First-principles data

When CdO9V4 (P4/n, No. 85) (temperature: 300) is calculated with Boltzmann equation in r2SCAN+U, the mean relative phonon linewidth at 300 K (r2SCAN+U) is 1.8 % and the off-diagonal share of the phonon thermal conductivity at 300 K in an r2SCAN+U BTE calculation is 10.76 %.

When Mn2NaO12Pb2V3 (I41/acd, No. 142) (temperature: 300) is calculated with Boltzmann equation in r2SCAN+U, the mean relative phonon linewidth at 300 K (r2SCAN+U) is 5.6 % and the off-diagonal share of the phonon thermal conductivity at 300 K (Hubbard-corrected r2SCAN) is 67 %.

We ran Boltzmann equation in r2SCAN+U on F2Ni2O3Te (Pnma, No. 62) (temperature: 300) and found that its mean relative phonon linewidth at 300 K (r2SCAN+U) is 1.6 % and its off-diagonal share of the phonon thermal conductivity at 300 K (Hubbard-corrected r2SCAN) is 7 %.

When F6Fe2Mg (Pnnm, No. 58) (temperature: 300) is calculated with Boltzmann equation in r2SCAN+U, the mean relative phonon linewidth at 300 K (r2SCAN+U) is 3.4 % and the off-diagonal share of the phonon thermal conductivity at 300 K in an r2SCAN+U BTE calculation is 13.99 %.

When Cu2La2O5 (Pnma, No. 62) (temperature: 300) is calculated with Boltzmann equation in r2SCAN+U, the mean relative phonon linewidth at 300 K (r2SCAN+U) is 12.5 %.

We ran Boltzmann equation in r2SCAN+U on Na2NiO4Pb (P2/c, No. 13) (temperature: 300) and found that its mean relative phonon linewidth at 300 K (r2SCAN+U) is 2.3 %.

When CuO3Ti (P1, No. 1) (temperature: 300) is calculated with Boltzmann equation in r2SCAN+U, the mean relative phonon linewidth at 300 K (r2SCAN+U) is 3.2 % and the off-diagonal share of the phonon thermal conductivity at 300 K in an r2SCAN+U BTE calculation is 24.15 %.

When Cu2AsO4 (P-1) (temperature: 300) is calculated with Boltzmann equation in r2SCAN+U, the mean relative phonon linewidth at 300 K (r2SCAN+U) is 6.4 % and the off-diagonal share of the phonon thermal conductivity at 300 K (Hubbard-corrected r2SCAN) is 49 %.

We ran Boltzmann equation in r2SCAN+U on Cr3CsNi2O12Tl (P213, No. 198) (temperature: 300) and found that its mean relative phonon linewidth at 300 K (r2SCAN+U) is 7.0 % and its off-diagonal share of the phonon thermal conductivity at 300 K (Hubbard-corrected r2SCAN) is 83 %.

When HgMn2O9Sr4 (P321, No. 150) (temperature: 300) is calculated with Boltzmann equation in r2SCAN+U, the mean relative phonon linewidth at 300 K (r2SCAN+U) is 2.8 % and the off-diagonal share of the phonon thermal conductivity at 300 K in an r2SCAN+U BTE calculation is 26.43 %.

We ran Boltzmann equation in r2SCAN+U on F3Mo (R32, No. 155) (temperature: 300) and found that its mean relative phonon linewidth at 300 K (r2SCAN+U) is 2.0 % and its off-diagonal share of the phonon thermal conductivity at 300 K in an r2SCAN+U BTE calculation is 3.88 %.

When Ag2BiNi2O12V3 (I41/acd, No. 142) (temperature: 300) is calculated with Boltzmann equation in r2SCAN+U, the mean relative phonon linewidth at 300 K (r2SCAN+U) is 6.3 % and the off-diagonal share of the phonon thermal conductivity at 300 K (Hubbard-corrected r2SCAN) is 70 %.

We ran Boltzmann equation in r2SCAN+U on Lu2Mo2O7 (I41/a) (temperature: 300) and found that its mean relative phonon linewidth at 300 K (r2SCAN+U) is 18.3 %.

We ran Boltzmann equation in r2SCAN+U on Ni9O14 (C2/m) (temperature: 300) and found that its mean relative phonon linewidth at 300 K (r2SCAN+U) is 0.7 % and its off-diagonal share of the phonon thermal conductivity at 300 K in an r2SCAN+U BTE calculation is 1.63 %.

We ran Boltzmann equation in r2SCAN+U on LuO6VW (Pna21, No. 33) (temperature: 300) and found that its mean relative phonon linewidth at 300 K (r2SCAN+U) is 1.5 % and its off-diagonal share of the phonon thermal conductivity at 300 K in an r2SCAN+U BTE calculation is 6.95 %.

We ran Boltzmann equation in r2SCAN+U on Cu2O11Ta4 (R-3c, No. 167) and found that its mean relative phonon linewidth at 300 K (r2SCAN+U) is 22.8 %.

We ran Boltzmann equation in r2SCAN+U on AgAsCa2Ni2O12V2 (P21/c, No. 14) (temperature: 300) and found that its mean relative phonon linewidth at 300 K (r2SCAN+U) is 4.1 % and its off-diagonal share of the phonon thermal conductivity at 300 K (Hubbard-corrected r2SCAN) is 56 %.

We ran Boltzmann equation in r2SCAN+U on Co2La3NbO9 (P21/c, No. 14) (temperature: 300) and found that its mean relative phonon linewidth at 300 K (r2SCAN+U) is 3.2 % and its off-diagonal share of the phonon thermal conductivity at 300 K in an r2SCAN+U BTE calculation is 26.00 %.

We ran Boltzmann equation in r2SCAN+U on Ca2Co11O22 (P-1, No. 2) (temperature: 300) and found that its mean relative phonon linewidth at 300 K (r2SCAN+U) is 0.6 %.

We ran Boltzmann equation in r2SCAN+U on TaVO4 (I41/a) (temperature: 300) and found that its mean relative phonon linewidth at 300 K (r2SCAN+U) is 2.0 %.